Computed values

Fm-3m RbF(100) on Pm-3m SrTiO3(100) by r2SCAN+rVV10 => work of separation (WoS) 1.68 J m-2, shortest nearest-neighbour distance across the interface 2.09 Å, interface dipole potential step ΔV -2.44 eV
Pa-3 CuS2(100) on Fm-3m TiN(100) by r2SCAN+rVV10 => work of separation (WoS) 1.47 J m-2, shortest nearest-neighbour distance across the interface 2.51 Å, contact potential difference (CPD) 2.65 eV